Calculated properties

monoclinic Mg5Rh6Cu (C2/m), iron at the rhodium position (FeRh) (next to 2 Cu, 6 Mg and 6 Rh), 1 in 12; DFT (PBEsol); density of states within about 0.4 eV of the Fermi level: 0.791 states/eV per atom; spin polarisation near the Fermi level: -11.32 %; net spin moment of the cell: 3.888 μB; largest spin moment on one atom: 2.990 μB
tetragonal CoGa2(100) surface (I4/mmm), 7.9 Å film; r²SCAN+rVV10; density of states within about 0.2 eV of the Fermi level: 0.649 states/eV per atom
trigonal Ag4CuIn(11-20) surface (P3m1), 8.8 Å film; DFT (PBEsol); calculated band gap: 0.0 eV
tetragonal GeSe2 (I-42d), bismuth at the germanium position (BiGe), 1 in 16; HSE06 hybrid DFT; calculated widest gap near the Fermi level: 1.211 eV; calculated gap between filled and empty levels: 0.645 eV; net spin moment of the cell: 1 μB; largest spin moment on one atom: 0.147 μB; vs measured: undoped GeSe2 (amorphous, glass): optical gap 2.24 eV (approximate)